Calculated properties

At the r2SCAN on HSE06 geometries level, a substitutional platinum impurity at the silicon site in β-silicon nitride (charge -1, spin 1/2, about C1 symmetry, nucleus: Si with 4 N at 1.66 to 1.75 Å, 3.18 Å from the atom with the most spin, mean of 2 alike) (remark: the isotropic part lacks core polarization) shows an isotropic ²⁹Si hyperfine coupling a of 10.5 MHz and an axial ²⁹Si hyperfine coupling b (A∥ = a + 2b) of -1.21 MHz. According to r2SCAN ΔSCF on r2SCAN+rVV10 geometries, a Hf atom (bonded to 2 Cl and 10 C) of intact adsorbed HfCp2Cl2 on bare Cu(111) (coverage 1.14 per nm²) (remark: not checked against measurements; less sure for a transition metal in a compound) has an initial-state part of the Hf 4f7/2 shift (relative to Hf bonded to 2 Cl and 10 C in gaseous HfCp2Cl2, after adding the adsorbate-free surface's work function) of 0.99 eV. At the optB88-vdW//r2SCAN+rVV10 level, the reaction O-H* + Hf(NMe2)4 → O-Hf(NMe2)3* + HNMe2 (Hf(NMe2)4 = tetrakis(dimethylamido)hafnium) at a full inhibitor layer of 1,3-diisopropylimidazol-2-ylidene (bound by IiPr + H* → C9H17N2*; 0.7 per nm²) on amorphous SiO2 with 4.1 OH/nm² (1.45 nm² cell) (remark: not checked against measurements; one patch of a glass that a learned potential made; the slab has a lower form) shows a reaction energy (from the separated reactants to the adsorbed products) of -2.46 eV and a reaction energy (from the separated reactants to the separated products) of -1.75 eV. According to DFT-r2SCAN, the interfacial hydrogen interstitial in coincidence-matched Al3Sc(111)/TiN(111) with the TiN slab terminated by Ti (one solute atom per 0.87 nm², matched at 1:4 surface cells, rotated by 0°, TiN strained by -3.4% and -3.4%) (remark: not checked against measurements; an idealized interface, with no sites tried inside the TiN) has a segregation energy from an interstitial site in bulk Al3Sc (negative if bound) (most stable site) of -1.42 eV. According to DFT-r2SCAN, an extra carbon atom in an interstitial position near the SiO2/SiC(1-100) boundary (4H polytype) (0.1 Å into the amorphous SiO2 from interface 1, bonded to 1 C + 1 O + 1 Si at charge +2, bonded to 1 C + 3 Si at charge -2) (remark: one site in one model; includes a wider rearrangement of the stack; the same calculation in HSE06 missed its lab check) has a transition level above valence band of 4H-SiC (+2/0) of 0.46 eV and a transition level above valence band of 4H-SiC (0/-1) of 2.41 eV. At the harmonic transition-state theory on rev-vdW-DF2 level, the reaction SiCl2* → SiCl* + Cl* on Ni/Si-terminated NiSi(111) precovered with 3.5 Cl per nm² (1.16 nm² cell) (remark: this method missed its lab check on clean surfaces' barriers; the saddle has no imaginary mode on a rigid slab; the surface itself rearranges; the layer rearranges into a higher form than its reference, and a lower one may exist) shows a log10 of the forward rate constant in s⁻¹ (200 °C) of 8.2, a log10 of the forward rate constant in s⁻¹ (300 °C) of 8.9, a log10 of the forward rate constant in s⁻¹ (400 °C) of 9.4 and a log10 of the backward rate constant in s⁻¹ (300 °C, per site at unit coverages) of 3.8. According to DFT-r2SCAN, a nitrogen substitutional in germanium-I (at the measured lattice, charge +1, Td symmetry, atom: the defect's N, with 4 Ge as neighbours) has a single-atom (Einstein) wavenumber (stiffest axis, with all other atoms held) of 372 cm-1, a single-atom (Einstein) wavenumber (middle axis, with all other atoms held) of 371 cm-1 and a single-atom (Einstein) wavenumber (softest axis, with all other atoms held) of 370 cm-1. According to DFT-PBEsol, Co ad-cluster of 5 atoms on Ti(0001) (lowest flat-lying form) (remark: the program warned about an electronic state; the slab's magnetism may be an artefact; its magnetic state differs between methods) has a shortest Co-Co distance within the cluster of 2.49 Å, a shortest distance to a surface Ti atom of 2.17 Å, a net Hirshfeld spin moment on the cluster of 0.0 μB and an adhesion energy against the free cluster frozen in this shape (positive if bound) of 21.29 eV. According to B2GP-PLYP-D3(BJ)//ωB97X-D3(BJ), the gas-phase ion-pair formation e⁻ + ZnMe(OSiMe3) → Zn(OSiMe3)⁺ (rearranged) + CH3⁻ + e⁻ (remark: not checked against measurements) has a thermochemical threshold energy at 0 K of 9.29 eV. At the rev-vdW-DF2 level, SiBr2Cl(ads) → SiBr2(ads) + Cl(ads) on C54-TiSi2(131) (Si/Ti termination, a < b < c) (remark: this method missed its lab check; a reactant or product has no intact minimum; further bonds break past the saddle) shows an activation barrier from the adsorbed reactant of 0.14 eV. At the DFT-PBEsol level, interstitial H at the coincidence interface of tetragonal MoSi2(110) with β-Si3N4(0001) (one solute atom per 0.53 nm², matched at 3:1 surface cells, rotated by 29.9°, Si3N4 strained by 3.1% and 2.8%) (remark: the same calculation in r2SCAN missed its lab check; an idealized interface, with no sites tried inside the Si3N4; the fracture surfaces are metastable; includes a transfer of charge that parted faces wouldn't have) shows a Rice-Wang change in the work of separation per solute atom (negative if embrittling) (solute on the Si3N4 fracture surface) of -0.56 eV. At the HSE06-D3//r2SCAN+rVV10 level, NH2 adsorbed on fluorinated bixbyite Y2O3(111), with 3.1 bridging F per nm² (coverage 0.52 per nm², intact) (remark: not checked against measurements) shows an adsorption energy (negative if bound) of -0.79 eV.